Computed values

Ta2Nb5V (I4/mmm) by r²SCAN → 5d orbital population per Ta atom (occupied states) 3.9, centre of gravity of the occupied Ta 5d states with respect to the Fermi energy -1.73 eV, 4d orbital population per Nb atom (occupied states) 4.3, centre of gravity of the occupied Nb 4d states with respect to the Fermi energy -1.73 eV, 3d orbital population per V atom (occupied states) 3.8, centre of gravity of the occupied V 3d states with respect to the Fermi energy -1.38 eV
PH4At (P4/nmm) by r2SCAN+rVV10 shifted to the HSE06 gap → E_onset (direct absorption, α = 1/μm) 4.13 eV, calculated energy difference ΔE (absorption onset minus band gap) 0.03 eV, E_onset (direct absorption, α = 10/μm) 4.33 eV, α_dir(589 nm) 0.00 per μm, maximum theoretical PV efficiency for a 0.5-micrometer-thick absorber (direct absorption only) 0.0 %
FrTaTeO6 (P312) by r2SCAN+SOC → valence-band spin splitting Δv 31 meV, valence-band spin-splitting constant 0.24 eV Å, magnitude of the conduction-band spin splitting 0.00 meV, coefficient α of the linear-in-k spin splitting in the conduction band 0.06 eV Å
Mn4O7F (Cc) by r2SCAN+U → minimum manganese–oxygen bond distance d_min 1.79 Å, minimum manganese–fluorine bond distance d_min 1.97 Å
Ca3Al2TiSi3O13F2 (P-1, triclinic) by HSE → calculated energy band gap 4.89 eV
Ba2AmOsO6 (Fm-3m, cubic) by r²SCAN → position of the reflectivity dip 610 nm, reflectance at the dip 8 %
Sr2InSn6 (Immm, orthorhombic) by r²SCAN → ρλ product along the least favorable axis 28.2 ×10⁻¹⁶ Ω m²
Li2TeBr6 (P-31m, trigonal) by r2SCAN+rVV10 → distance to the convex hull 0.0 meV atom⁻¹, cohesive energy 2.63 eV atom⁻¹, ρ_calc 4.19 g/cm³, heat of formation with spin-orbit effects included -0.997 eV atom⁻¹